Computed values

- triclinic C$_{8}$H$_{2}$O$_{3}$Br$_{2}$ (P-1): r²SCAN+rVV10 n(C 2p) per atom summed over filled states 2.5, C 2p-band center vs. VBM (occupied states) -5.28 eV, n(H 1s) per atom summed over filled states 0.7, H 1s-band center vs. VBM (occupied states) -5.91 eV, n(O 2p) per atom summed over filled states 4.5, O 2p-band center vs. VBM (occupied states) -4.04 eV